Calculated properties

[r2SCAN] Fe2BaP2O8 in P-1: lattice parameter a = 4.781 Å, cell length b = 4.793 Å, cell length c = 8.301 Å, ρ_calc = 4.572 g/cm³, mean nearest-neighbour distance = 1.717 Å, minimum first-shell distance around Ba = 2.825 Å
[PBE] ZnPdW6 in P4/mmm, -0.8% strain applied along the [110] axis: lattice parameter a = 4.004 Å, cell length c = 7.799 Å, ρ_calc = 16.93 g/cm³, mean nearest-neighbour distance = 2.788 Å, minimum first-shell distance around Zn = 2.782 Å, longest center-to-vertex distance in the Zn coordination polyhedron = 2.838 Å